DFT results

Crystal; Symmetry; Method; Result
KNaWBr6; P-31c; r2SCAN+U+rVV10; energy of formation -1.14 eV/atom
Bi3ScS6; P21/m; r2SCAN+rVV10; "elastic constant (C44) 14.1 GPa; elastic constant (C55) 11.9 GPa; elastic constant (C66) 5.5 GPa; elastic constant (C15) -3.8 GPa; elastic constant (C25) 3.7 GPa; elastic constant (C35) 1.0 GPa"